Task: estimate the HSE03 result for BaMgAu$_2$ (No. 166).
Answer: calculated E$_g$ 0.0 eV

Q: What does revTPSS give for TaPd2 (C2/m)?
A: The density of states within about 0.4 eV of the Fermi energy is 0.592 states/eV per atom.